First-principles data

At the r2SCAN+rVV10 level, Ta adatom on monolayer WSe2, biaxial tensile strain ε = 1.5%, single-adatom limit (remark: this method missed its lab check on metal adatoms; the adatom is metastable, as it's lower once it enters or rearranges the surface) shows an E_ads (vs. isolated atom, negative = bound) of -2.061 eV. At the r2SCAN+rVV10 level, the reaction OH(surface) + HBr(g) → Br(surface) + H2O(g) on hydroxylated (0001) surface of α-Al2O3 (15.3 bridging OH per nm²) after OH-to-Br exchange of 10.2 per nm² (1.37 nm² cell) (remark: not checked against measurements; a rebuilt layer, which a real surface needn't reach) shows an average reaction energy from zero to this coverage of 0.49 eV and an incremental reaction energy, averaged from 5.1 per nm² up to this coverage of 0.53 eV. According to transition-state theory with Eckart tunneling on PW6B95-D3(BJ)//ωB97X-D3(BJ), the gas-phase reaction NH3 + SiCl(OSiH3)3 → HCl + Si(NH2)(OSiH3)3 (second reactant: a molecular model of a chloride; surface modeled: silica) (remark: not checked against measurements) has a decadic logarithm of the reaction rate constant in cm³ per molecule per second at 100 °C in the high-pressure limit of -19.9, a decadic logarithm of the reaction rate constant in cm³ per molecule per second at 200 °C in the high-pressure limit of -18.7, a decadic logarithm of the reaction rate constant in cm³ per molecule per second at 300 °C in the high-pressure limit of -17.9 and a decadic logarithm of the reaction rate constant in cm³ per molecule per second at 400 °C in the high-pressure limit of -17.3. At the LAK on r2SCAN geometries level, an O atom (bonded to 1 In and 2 Ga; to 2 In and 2 Ga without the defect; 3.95 Å from the defect) at interstitial H (charge -1; as H on metal; nearest metals In at 1.8 Å, In at 2.0 Å, Ga at 2.7 Å, Ga at 2.9 Å and Ga at 3.0 Å) in amorphous In-Ga mixed oxide with a molar In-to-Ga ratio of 1:2 (remark: such values missed their lab check; a learned potential made the glass; usually not the lowest form at this charge) shows a ¹⁷O quadrupole coupling C_Q (eQV_zz/h) of 3.83 MHz. At the HSE06 level, F on O's site next to P on Si's site in HfSiO4 [I41/amd] (charge +1, spin 1/2, about Cs symmetry, nucleus: F with 2 Hf at 2.08 to 2.22 Å and 1 O at 2.38 Å, part of the defect, 2.62 Å from the atom with the most spin) (remark: this charge is never the stable one; in a test radical the isotropic part was over 25% off the all-electron value) shows a principal value of A(¹⁹F) with the smallest magnitude of -1.79 MHz, a ¹⁹F principal hyperfine coupling constant (intermediate in magnitude) of -1.94 MHz, a largest-magnitude principal value of the ¹⁹F hyperfine tensor of 4.44 MHz and a core-polarisation correction to a_iso(¹⁹F) of -0.11 MHz. According to HSE06, an O vacancy with extra SH, near the a-HfO2/a-In2O3 interface (0.6 Å into the amorphous In2O3 from interface 1) (remark: one site in one model; the glass itself may hold the carrier; the passivant doesn't stay bonded at the defect; includes a wider rearrangement of the stack; its depth differs with its charge; this method missed its lab check) has a thermodynamic transition level ε(+6/+5) relative to the valence band maximum of amorphous In2O3 of 1.27 eV and a thermodynamic transition level ε(+5/+3) relative to the valence band maximum of amorphous In2O3 of 1.41 eV. According to r2SCAN, a F_i center in tantalum aluminum carbide (Ta2AlC) [P63/mmc, #194] (most stable site, F next to 3 Al and 2 Ta) has a QTAIM atomic charge q(F) of -1.01 e and a Bader atomic volume of fluorine of 10.3 Å³. At the PBEsol on rescaled r2SCAN geometries level, a freestanding NW (wire axis ∥ [100], D = 0.47 nm) of Os2Al3 intermetallic [I4/mmm, #139] (4 atoms per repeat, as Al2Os2) (remark: not checked against measurements; the relaxation wasn't fully converged) shows an energy per atom relative to the bulk crystal at 0 K (excess atoms referenced to Os metal) of 2.282 eV atom⁻¹ and a nominal-area surface energy γ (0 K, excess atoms at the chemical potential of bulk Os metal) of 3.17 J m⁻². According to ωB97M-V/SMD//B3LYP-D4, the second transition state in the aqueous cleavage of the W-O bond of WO2(OH)-OWO2OH (a cluster model of WO3) by H3PO4 (2 further explicit waters, etchant at 1 mol/L, a path on which the metal first binds the new group; at this point: W-O breaks) has a W(central)–O(leaving) Wiberg index of 0.05, an intrinsic atomic orbital partial charge on the central tungsten atom of 2.10 e and an IAO-derived partial atomic charge on the O being displaced of -0.76 e. At the LDA level, a parallel bilayer of WSi2N4 in AbBcBbA BcCaCcB stacking (under a vertical pressure of 8 GPa, sites lettered from the bottom, anions in capitals) (remark: not checked against measurements) shows an E_VBM − E_vac (top side) of -4.734 eV and a conduction band minimum relative to the top vacuum level of -3.215 eV. According to r2SCAN+rVV10, the reaction H(surface) + 1/2 Cl2(g) → Cl(surface) + 1/2 H2(g) on Ge(111), with one H on each top Ge atom, after replacing 0.8 H per nm² by Cl (1.25 nm² cell) (remark: this method missed its lab check on metals) has an average reaction energy from zero to this coverage of -1.71 eV. At the r2SCAN with HSE06 band edges level, an Au_Sr center in cubic SrTiO3 [Pm-3m, #221] (remark: this method missed its lab check) shows a most positive thermodynamically stable charge state of 3 e and a minimum stable charge state of -1 e.